DFT results

1. hexagonal LaFe2Al3 (space group P6/mmm): r²SCAN Fermi-level DOS projected onto La 5d orbitals (per eV per La atom) 0.62, Fermi-level DOS projected onto La 4f orbitals (per eV per La atom) 0.056, Fermi-level DOS projected onto Fe 3d orbitals (per eV per Fe atom) 0.98, Fermi-level DOS projected onto Al 3p orbitals (per eV per Al atom) 0.21
2. tetragonal CrMnRuSi (space group I-4m2): r²SCAN Fermi-level DOS projected onto Cr 3d orbitals (per eV per Cr atom) 0.60, Fermi-level DOS projected onto Mn 3d orbitals (per eV per Mn atom) 0.31, Fermi-level DOS projected onto Ru 4d orbitals (per eV per Ru atom) 0.49, Fermi-level DOS projected onto Si 3p orbitals (per eV per Si atom) 0.17
3. rhombohedral BaLa2Ir (space group R3m): r²SCAN Fermi-level DOS projected onto Ba 5d orbitals (per eV per Ba atom) 0.81, Fermi-level DOS projected onto La 5d orbitals (per eV per La atom) 0.63, Fermi-level DOS projected onto La 4f orbitals (per eV per La atom) 0.053, Fermi-level DOS projected onto Ir 5d orbitals (per eV per Ir atom) 0.060
4. HfZr2Fe3 (space group P4/mmm): r²SCAN Fermi-level DOS projected onto Hf 5d orbitals (per eV per Hf atom) 0.24, Fermi-level DOS projected onto Zr 4d orbitals (per eV per Zr atom) 0.27, Fermi-level DOS projected onto Fe 3d orbitals (per eV per Fe atom) 0.34
5. tetragonal BaSr2Zn (space group P4mm): r²SCAN Fermi-level DOS projected onto Ba 5d orbitals (per eV per Ba atom) 0.88, Fermi-level DOS projected onto Sr 4d orbitals (per eV per Sr atom) 0.56, Fermi-level DOS projected onto Zn 3d orbitals (per eV per Zn atom) 0.006
6. BaCa2Ag2 (space group I4/mmm): r²SCAN Fermi-level DOS projected onto Ba 5d orbitals (per eV per Ba atom) 0.63, Fermi-level DOS projected onto Ca 3d orbitals (per eV per Ca atom) 0.43, Fermi-level DOS projected onto Ag 4d orbitals (per eV per Ag atom) 0.023
7. orthorhombic Ba3MgAg (space group Cmcm): r²SCAN Fermi-level DOS projected onto Ba 5d orbitals (per eV per Ba atom) 0.97, Fermi-level DOS projected onto Ag 4d orbitals (per eV per Ag atom) 0.035